{"compound": "ScTiHf₂Pd₁₂", "space_group": "#139", "method": "r²SCAN", "E_form [eV atom⁻¹]": -0.86}
{"compound": "Sr₂Ag₂TeSBr₂", "space_group": "#74", "method": "PET-OMAD-S (machine-learned potential)", "E_form [eV atom⁻¹]": -1.24}
{"compound": "HfAgZn", "space_group": "I4mm", "method": "mBEEF", "remark": "doubtful: it includes the strain energy of another functional's geometry", "E_form [eV atom⁻¹]": -0.09}
{"compound": "ordered PtGe₀.₅Sn₀.₅", "space_group": "#59", "method": "GGA-PBEsol", "E_form [eV atom⁻¹]": -0.53}
{"compound": "Ti₂TaCo₃", "space_group": "#123", "method": "GGA-PBEsol", "E_form [eV atom⁻¹]": -0.34}
{"compound": "Cd2Ga8P8SeS", "space_group": "Pm", "method": "SevenNet-l3i5+D3(BJ) (machine-learned potential)", "E_form [eV atom⁻¹]": -0.41}
{"compound": "ScFe₂GeC", "space_group": "#63", "method": "BLYP", "remark": "doubtful: it includes the strain energy of another functional's geometry", "E_form [eV atom⁻¹]": -0.31}
{"compound": "perovskite gadolinium scandate", "method": "GGA-PBEsol", "E_form [eV atom⁻¹]": -3.60}
{"compound": "In₂BiTe", "space_group": "#63", "method": "r²SCAN+SOC", "remark": "doubtful: it includes the strain energy of another functional's geometry", "E_form [eV atom⁻¹]": -0.17}
{"compound": "LaYFe2CSi2", "space_group": "Cm", "method": "GGA-PBEsol", "E_form [eV atom⁻¹]": -0.69}
{"compound": "Sc₆AlN₇", "space_group": "#166", "method": "optB86b-vdW", "remark": "doubtful: it includes the strain energy of another functional's geometry", "E_form [eV atom⁻¹]": -2.03}
{"compound": "SmNi₄Sn₂", "space_group": "#140", "method": "GGA-PBEsol", "E_form [eV atom⁻¹]": -0.41}